Calculated properties

crystal  space group  case  theory  binding energy of one added Ne atom [eV]  volume that one added Ne atom takes up [Å³]  change of the cell's net moment with one Ne atom added [μB]
Cu3SbTe4  I-42m  interstitial Ne  r²SCAN+rVV10  -1.07  10.6  0.00
Ti2TaC2  C2/c  interstitial Ne  DFT (r2SCAN)  -4.32  10.3  0.00